1. rhombohedral Mg₃Cd₄Se₇ (space group R3m), in the Mg₃Zn₄Se₇ lattice: DFT-PBEsol hole effective mass (harmonic mean over directions) 0.326 m0
2. cubic In₂Pd₆B (space group Fm3̄m): PET-MAD-S 1.6 (machine-learned potential) minimum optical phonon frequency ω_min at the Γ point (imaginary modes negative) 68.68 cm^-1
3. rhombohedral Ba₂PdS (space group R3̄m): DFT-PBEsol minimum optical phonon frequency ω_min at the Γ point (imaginary modes negative) 68.50 cm^-1
4. tetragonal CrNi₅Cu₂ (space group I4/mmm): DFT-PBEsol v_t (polycrystal) 3.239 km s⁻¹, Debye temperature derived from elastic moduli 489.7 K
5. Cd2Zn6SeSTe6 (space group Cm): GW (G0W0@HSE06) theoretical energy band gap 2.05 eV
6. RbY2TlSe4 (space group P-6m2): MACE-MPA-0 (machine-learned potential) stiffness matrix element C44 18.02 GPa, ν (Hill average) 0.255, polycrystalline P-wave velocity 3.425 km s⁻¹, v_t (polycrystal) 1.964 km s⁻¹, Debye temperature derived from elastic moduli 207.2 K
7. TlRbLi2TeSe (space group Pm), +1.5% biaxial strain in the (001) plane: DFT-PBEsol average electron effective mass 0.44 m0
8. cubic ZrRuMnAl (space group F4̄3m), uniaxial strain ∥ [001]: -0.8%: DFT-PBEsol magnetic moment per atom 0.49 μB/atom